At the GGA-PBE level, Ni<sub>6</sub>MoCr (Pmm2, orthorhombic) (1/1 superlattice) shows a mean distance from Cr to its 12 nearest neighbours of 2.529 Å.